formula, case, functional, remark, result
aqueous cleavage of the Ge-O bond of Ge(GeH3)3-OH (a cluster model of germanium) by acid hydrolysis with H3O⁺, "associative attack at 1 molar etchant, with 3 more water molecules included explicitly", PBE0-D3(BJ)/SMD//B3LYP-D4, this method missed its lab check; the vibrations don't confirm a saddle, free-energy change from the separated reactants to the second transition state (Ge–O bond scission accompanied by hydrogen transfer) at 25 °C 31.9 kJ/mol
the aqueous cleavage of the Si-O bond of Si(OH)F2-OSiH3 (a cluster model of SiO2) by OH⁻, "4 further explicit waters, etchant at 1 mol/L, associative path", LC-ωPBE-D3(BJ)/SMD//B3LYP-D4, "this method missed its lab check; in ωB97M-V/SMD it lies below a neighboring minimum, so is no barrier from that side", Gibbs free energy of TS2 (2 H transfers) relative to the separated reactants at 25 °C 8.5 kJ/mol
the aqueous cleavage of the Ta-O bond of TaO(OH)2-OTaO(OH)2 (a cluster model of Ta2O5) by HF2⁻ with NH4⁺, "3 further explicit waters, etchant at 1 mol/L, its parts already together, a path on which the metal first binds the new group", LC-ωPBE-D3(BJ)/SMD//B3LYP-D4, "this method missed its lab check; the vibrations don't confirm a saddle; includes the metal's uptake of water; the metal may hold too few waters; forms with a further bridge, which can be much lower, were left out", "ΔG of TS2 vs. separated reactants (Ta–F formation, 25 °C) -106.3 kJ/mol"
"scission of the Zn-O bond of Zn(OH)(H₂O)₂-OZn(OH)(H₂O)₂ by oxalic acid in aqueous medium, with Zn(OH)(H₂O)₂-OZn(OH)(H₂O)₂ a cluster model of an oxide of In, Ga, Zn or Sn such as IGZO or ITO", "with 3 extra explicit water molecules and 1 M etchant, route where the new group first attaches to the metal", ωB97M-V/C-PCM//B3LYP-D4, "this method missed its lab check; no saddle was found, so a constrained structure stands in for it; includes the metal's uptake of water; the metal may hold too few waters; forms with a further bridge, which can be much lower, were left out", "ΔG of TS2 vs. separated reactants (Zn–O formation, 25 °C) -79.9 kJ/mol"
hydrolysis of the Ga–P bond in the GaP cluster model Ga(OH)₂(H₂O)-PH₂ by H2O in aqueous solution, "1 extra explicit H2O, pure water, hydrolysis", LC-ωPBE-D3(BJ)/SMD//B3LYP-D4, "this method missed its lab check; in ωB97M-V/SMD it lies below a neighboring minimum, so is no barrier from that side; includes the metal's uptake of water; the metal may hold too few waters", "relative free energy of TS2 at 25 °C (Ga-P cleavage, separated reactants taken as zero) 13.8 kJ/mol"
aqueous-phase hydrolysis of the Al-P linkage by H₃O⁺ in the Al(OH)₂(H₂O)-PH₂ cluster representing AlP, "3 more waters included explicitly, 1 mol dm⁻³ etchant, proceeds by hydrolysis", ωB97M-V/C-PCM//B3LYP-D4, "this method missed its lab check; in ωB97M-V/SMD it lies below a neighboring minimum, so is no barrier from that side; includes the metal's uptake of water; the metal may hold too few waters", "relative free energy of TS2 at 25 °C (Al-P cleavage, separated reactants taken as zero) -75.6 kJ/mol"
the aqueous cleavage of the Si-O bond of Si(OH)F2-OSiH3 (a cluster model of SiO2) by acid hydrolysis with H3O⁺, "4 further explicit waters, etchant at 1 mol/L, associative path", r2SCAN-D4/SMD//B3LYP-D4, "this method missed its lab check; in ωB97M-V/SMD it lies below a neighboring minimum, so is no barrier from that side; probably too high, as the hydronium must stay beside the bond", Gibbs energy ΔG of transition state 2 (transfer of hydrogen) relative to the infinitely separated reactants at 25 °C 39.1 kJ/mol; Gibbs energy ΔG of transition state 3 (hydrogen transfer step) with respect to infinitely separated reactants at 25 °C 46.3 kJ/mol
combined attack of H₃PO₄ and H₃O⁺ on a Si(CH₂SiH₃)(OH)₂-NHSiH₃ cluster representing SiCN with Si–N bond rupture in aqueous medium, associative route in 1 M pre-associated etchant with 3 extra explicit solvent waters, ωB97M-V/C-PCM//B3LYP-D4, "this method missed its lab check; in ωB97M-V/SMD it lies below a neighboring minimum, so is no barrier from that side", "relative free energy of TS2 at 25 °C (Si-N cleavage, separated reactants taken as zero) 16.0 kJ/mol"
breaking of the Si–O bond in the SiO₂ model compound Si(OSiH₃)₂(OH)-OH by HF combined with H₃PO₄ under aqueous conditions, associative route in 1 M pre-associated etchant with 3 extra explicit solvent waters, ωB97M-V/C-PCM//B3LYP-D4, "this method missed its lab check; in ωB97M-V/SMD it lies below a neighboring minimum, so is no barrier from that side", Gibbs energy ΔG of transition state 2 (transfer of hydrogen) relative to the infinitely separated reactants at 25 °C 29.3 kJ/mol
F⁻-induced Ge-Ge bond breaking in GeH₂(GeH₃)-GeH₃ (a germanium cluster model) in water, "2 extra explicit H2O, [etchant] = 1 M, direct route, no adduct", ωB97M-V/SMD//B3LYP-D4, "this method missed its lab check; no saddle was found, so a constrained structure stands in for it", "ΔG of TS2 vs. separated reactants (Ge–O formation, 25 °C) 124.3 kJ/mol"
the aqueous oxidation of the Si-Sb bond of SiH2(OH)-SbH2 (a cluster model of antimony-doped silicon) by H2O2 with NH3, "3 further explicit waters, etchant at 1 mol/L, its parts already together, multistep oxidation", ωB97M-V/SMD//B3LYP-D4, "this method missed its lab check; in ωB97M-V/SMD it lies below a neighboring minimum, so is no barrier from that side", "relative free energy of TS2 at 25 °C (Si-Sb cleavage, separated reactants taken as zero) 22.5 kJ/mol"
the aqueous cleavage of the Si-O bond of Si(CH3)3-OH (a cluster model of a low-k organosilicate) by water (helped by H3PO4), "3 further explicit waters, etchant at 1 mol/L, associative path", LC-ωPBE-D3(BJ)/SMD//B3LYP-D4, "this method missed its lab check; in ωB97M-V/SMD it lies below a neighboring minimum, so is no barrier from that side", free-energy change from the separated reactants to the second transition state (Si–O bond scission accompanied by hydrogen transfer) at 25 °C 77.3 kJ/mol
attack by two HF(aq) on the SiN_x model cluster SiH(OH)₂-NHSiH₃ with rupture of the Si–N bond, associative route in 1 M pre-associated etchant with 3 extra explicit solvent waters, r2SCAN-D4/SMD//B3LYP-D4, "this method missed its lab check; in ωB97M-V/SMD it lies below a neighboring minimum, so is no barrier from that side", "relative free energy of TS2 at 25 °C (Si-N cleavage, separated reactants taken as zero) -15.2 kJ/mol"
hydrolysis of the In–P bond in the InP cluster model In(OH)₂(H₂O)-PH₂ by H2O in aqueous solution, "microsolvated by 2 additional waters, hydrolysis in pure water", LC-ωPBE-D3(BJ)/SMD//B3LYP-D4, this method missed its lab check; includes the metal's uptake of water; the metal may hold too few waters, "relative free energy of TS2 at 25 °C (In-P cleavage, separated reactants taken as zero) 36.2 kJ/mol; Gibbs free energy change from the separated reactants to the product complex at 25 °C 26.9 kJ/mol"
the aqueous cleavage of the Si-Ge bond of SiH2(GeH3)-GeH3 (a cluster model of SiGe) by HF, "6 further explicit waters, etchant at 1 mol/L, associative path", r2SCAN-D4/SMD//B3LYP-D4, "this method missed its lab check; no saddle was found, so a constrained structure stands in for it", "relative free energy of TS2 at 25 °C (Si-Ge cleavage, separated reactants taken as zero) 90.8 kJ/mol"
SiGe cluster model SiH(GeH₃)(OH)-H undergoing Si-H oxidation by aqueous HO₂⁻, "reactants plus 3 explicit H2O, etchant conc. 1 M, multistep oxidative route", ωB97M-V/SMD//B3LYP-D4, "this method missed its lab check; probably too high, as this functional overestimates saddles with a long O-O bond", "TS2 free energy relative to the sum of the isolated reactants (H-O forms as Si-H and O-O break with H transfer, T = 25 °C) 52.3 kJ/mol"
Si–Si bond rupture in aqueous medium with F⁻ as the etching species (silicon represented by the cluster SiH(SiH₃)₂–SiH₃), "without additional explicit water molecules, etchant 1 mol L⁻¹, associative route", PBE0-D3(BJ)/SMD//B3LYP-D4, "this method missed its lab check; no saddle was found, so a constrained structure stands in for it; with so few waters the separated reactants lie too high, so the etchant seems too reactive", G(TS2) − G(separated reactants) for the Si–Si bond-breaking step at 25 °C 51.9 kJ/mol